According to r2SCAN, TiCoNiCu [Pmmm] has an elastic constant (C11) of 280 GPa, an elastic constant (C12) of 180 GPa, an elastic constant (C13) of 160 GPa, an elastic constant (C22) of 298 GPa, an elastic constant (C23) of 135 GPa and an elastic constant (C33) of 310 GPa. According to r²SCAN+rVV10, C14H16O2 [P21] has a distance to the next valence band of 0.01 eV. According to r2SCAN, PtCr$_{2}$N [No. 59] has a calculated band gap with spin-orbit coupling of 0.00 eV. According to r2SCAN, Y$_{8}$P$_{4}$S$_{3}$ [No. 12] has a colour CIELAB (L*) of 52, a colour CIELAB (a*) of 6, a colour CIELAB (b*) of -8 and a colour CIELAB (C*) of 10. According to r2SCAN, Ti2NbAuC [P4/mmm] has an electrons per atom (filled shells, C 2p) of 3.4 and a band centre from the Fermi level (filled shells, C 2p) of -3.88 eV. At the r2SCAN level, Au$_{5}$Cu$_{4}$V [No. 123] shows a resistivity times mean free path along worst axis of 21.0 ×10⁻¹⁶ Ω m². According to r2SCAN, InAgLaSr [No. 216] has a mean Bader charge (Sr) of 1.30 e, a mean Bader charge (La) of 1.28 e, a mean Bader charge (Ag) of -1.12 e and a mean Bader charge (In) of -1.47 e. At the r2SCAN level, AuPtSr$_{4}$ [No. 123] shows a formation energy of -0.6 eV per atom. At the r2SCAN level, NiPd6Au2 [C2/m] shows a magnetisation of 0.22 T and a spin polarisation at Fermi level of -58 %. At the r2SCAN level, RuSrO$_{4}$ [No. 88] shows a quadrupole coupling size (Ru) of 55.1 MHz, a highest NQR line (Ru) of 16.5 MHz, a field gradient Vzz (O) of 10.0 ×10²¹ V/m², a field gradient's asymmetry (O) of 0.11, a quadrupole coupling size (O) of 6.21 MHz and a highest NQR line (O) of 1.86 MHz. According to r2SCAN, PtHfSr [No. 129] has a colour CIELAB (L*) of 75, a colour CIELAB (a*) of -5, a colour CIELAB (b*) of 19 and a colour CIELAB (C*) of 20. At the r2SCAN level, AlScCa [No. 194] shows a mean Bader basin volume (Ca) of 15.2 Å³, a mean Bader basin volume (Sc) of 16.6 Å³ and a mean Bader basin volume (Al) of 43.1 Å³. According to HSE06, Tl3Y3PaS8 [R-3m] has a calculated band gap of 1.9 eV. According to r²SCAN+U, Co$_{2}$ZnF$_{6}$ [No. 162] has a largest spin moment within a sphere of 2.65 μB. At the r2SCAN level, IrScGe [No. 129] shows an electrons per atom (filled shells, Sc 3d) of 1.8, a band centre from the Fermi level (filled shells, Sc 3d) of -2.21 eV, an electrons per atom (filled shells, Ir 5d) of 8.0, a band centre from the Fermi level (filled shells, Ir 5d) of -3.35 eV, an electrons per atom (filled shells, Ge 4s) of 1.4 and a band centre from the Fermi level (filled shells, Ge 4s) of -9.39 eV. According to r2SCAN, PtRuNiTi [No. 47] has a plasma frequency of 4.67 eV, a rms Fermi velocity of 3.61 ×10⁵ m/s, a resistivity times mean free path of 9.14 ×10⁻¹⁶ Ω m², a lowest plasma frequency of 3.99 eV, a highest plasma frequency of 5.45 eV and a resistivity times mean free path along best axis of 6.70 ×10⁻¹⁶ Ω m².